We ran ωB97M-V//r2SCAN+rVV10 on the reaction O-WCl3(OH)* + H2O → O-WCl2(OH)2* + HCl (co-reactant's ligand exchange; following O-H* + WCl5 → O-WCl4* + HCl and then O-WCl4* + H2O → O-WCl3(OH)* + HCl; the grafted W is bonded to one O and one OH of the surface) on α-cristobalite SiO$_2$(101) with 4.9 Q3 silanols (single Si-OH) per nm² (1.63 nm² surface cell) (remark: not checked against measurements) and found that its reactant adsorption energy (negative if bound) is -1.17 eV, its reaction energy with both reactants and products at infinite separation is 0.24 eV, its reaction energy from separated reactants to separated products, best site found is 0.14 eV, its reaction energy from separated reactants to adsorbed products, before desorption is -0.15 eV and its product desorption energy is 0.39 eV.